Compound & System & Theory & Remark & σ_xx of the identically strained bulk (x ∥ 5.12 Å in-plane lattice vector, tensile > 0) [GPa] & Bulk stress σ_yy at the same strain (y in-plane and perpendicular to the 5.12 Å cell edge, tension positive) [GPa] & Magnitude of the in-plane shear component of the bulk stress tensor at the same strain (x along the 5.12 Å cell vector) [GPa] \\
\hline
a free-standing (100) film of 6 cation layers cut from antipolar orthorhombic (Pbca) HfO2 & indexed on a 10.0 × 5.2 × 5.0 Å cell, at +1.5% biaxial strain, bare & r2SCAN+rVV10 & not checked against measurements & 6.47 & 6.93 & 0.00 \\